Simulation summary

(110) AlIrTcTa surface [F-43m], 8.7 Å thick layer by LDA -> workfunction 4.91 eV
(101) Ir4Sc2Mg2B surface [I4/mmm], 18.7 Å thick layer by r²SCAN -> workfunction 4.08 eV
Au2Ag [I4/mmm], (001) surface, 6.1 Å film by HSE06 -> workfunction 4.90 eV
(001) Y2LaMg2 surface [Cmcm], 11.0 Å thick layer by HSE06 -> workfunction 3.34 eV
(100) GaPt3Fe surface [C2/c], 4.4 Å thick layer by HISS -> workfunction 5.07 eV
(110) Co5NbTi4 surface [P4/mmm], 8.2 Å thick layer by PBEsol -> workfunction 4.22 eV
(010) Pd5Pt surface [C2/m], 12.4 Å thick layer by r2SCAN+SOC -> workfunction 4.88 eV
BaIrNiZn [R3m], (11-20) surface, 4.3 Å film by PBEsol -> workfunction 3.65 eV
ReW2S4Se2 [Cm], two-dimensional crystal, 2-layer stack by LDA (remark: doubtful) -> workfunction 4.30 eV
Cu2Au8Mn, (110)-cut slab, thickness t ≈ 8 Å (ordered-cell indices), Pd substitution at the outermost Au sites by r²SCAN -> workfunction 4.67 eV
Co3IrRu, (010)-cut slab, ~7 Å thick, indexed on the ordered crystal's axes by LDA -> workfunction 4.98 eV
LuAuSi [P-6m2], (11-20) surface, 4.3 Å film by r2SCAN+SOC -> workfunction 4.30 eV